DFT results

formula & symmetry & case & functional & result & observed \\
\hline
NaAg$_{2}$SbS$_{4}$ & P3$_{2}$21 & - & r²SCAN+rVV10 & magnetic moment 0.00 μB/atom & - \\
zinc-blende GaSb & - & NM calculation & r²SCAN+rVV10 & ΔE$_{f}$ -0.20 eV/atom & GaSb (zincblende, F-43m): formation enthalpy -43.9 kJ/mol (300 K) \\
LiCaN & Pnma & - & HSE & computed band gap 2.40 eV & - \\
ScRh$_{16}$Pt$_{7}$(010) surface & Cm & - & r²SCAN & γ$_{surf}$ 2.41 J/m² & - \\